Computed values

crystal & symmetry & case & functional & result \\
\hline
Zr2N2O & C2/m & (010) surface, 6.4 Å film & HSE12s & VBM depth below vacuum 4.99 eV \\
tetragonal Nb$_3$Ni$_2$ & I4/mmm & (110) slab, 9.0 Å film & AM05 & calculated bandgap energy 0.00 eV \\
orthorhombic PtPd$_{14}$Bi & Amm2 & neutral antisite Pt on the Pd sublattice (Pt$_{Pd}$) (site 7 of 7), 32-atom cell & r2SCAN & mean outward relaxation of the nearest neighbours around the defect -0.002 Å; largest host-atom relaxation distance 0.036 Å \\
CsRbHOCl & Cm & (010) surface, 6.5 Å film & r²SCAN+D4 & surface energy γ 0.35 J m⁻² \\